First-principles data

We ran LDA on CuInAl4O8 [F-43m] and found that its calculated band-gap energy is 0.00 eV.
We ran DD-RSH-CAM on MgSnP2 [I-42d, no. 122] (+3.6% [110] uniaxial strain) and found that its calculated band-gap energy is 1.97 eV.
We ran GGA-PBEsol on Hf2CrN [Immm, no. 71] and found that its calculated band-gap energy is 0.00 eV.
We ran r2SCAN+rVV10 on Ni9InSb2 [P-3m1, no. 164] and found that its calculated band-gap energy is 0.00 eV.
We ran evGW0@r2SCAN on HfPbGe2O8 [Pmmm, no. 47] (in the HfSnGe2O8 lattice) and found that its calculated band-gap energy is 2.51 eV.
We ran PBEsol+D3(BJ) on InAlN2 [P3m1, no. 156] (+0.5% equibiaxial strain in (11-20)) and found that its calculated band-gap energy is 0.98 eV. In the lab, Al0.5In0.5N (alloy, wurtzite, P63mc) shows an optical gap of 2.56 eV (film, sputtered on sapphire, degenerate n-type 10^20-10^21 cm-3, Burstein-Moss shifted).
We ran GFN1-xTB (tight binding) on TiMoS4 [R3m, no. 160] (-1.6% [1-100] uniaxial strain) (remark: doubtful: it relaxed to a cell whose proportions differ from the given one's by over 8%) and found that its calculated band-gap energy is 0.06 eV.
We ran evGW0@PBEsol on MgZn2S3 [P-4m2, no. 115] and found that its calculated band-gap energy is 3.86 eV.
We ran OFR2 on WV2 [I41/amd, no. 141] and found that its calculated band-gap energy is 0.00 eV.
When ZrRhAl2 [Cmcm] is calculated with PBEsol+DMFT, the calculated band-gap energy is 0.00 eV.
We ran HSE12s on rutile VO2 (+2% [110] uniaxial strain) (remark: doubtful) and found that its calculated band-gap energy is 0.97 eV. In the lab, unstrained VO2 (monoclinic M) shows a band gap of 0.7 eV (approximate, insulating low-temperature phase).
When InAlSe3 [R32, no. 155] (in the InAlS3 lattice) is calculated with LDA, the calculated band-gap energy is 1.09 eV.
We ran HSE on Hg4ZnS4Se [R3m, no. 160] and found that its calculated band-gap energy is 0.67 eV.
When ZrS2 [R-3m, no. 166] (-0.5% equibiaxial strain in (0001)) is calculated with GW (G₀W₀@r2SCAN), the calculated band-gap energy is 1.87 eV. In the lab, unstrained ZrS2 (P-3m1) shows a band gap of 1.82 eV.
We ran rMS-RPBEl on CuAg3 [Pm-3m] and found that its calculated band-gap energy is 0.00 eV.
We ran OFR2 on BaPdSnSi2 [I4mm, no. 107] (+4.5% [001]/[110] shear strain) and found that its calculated band-gap energy is 0.00 eV.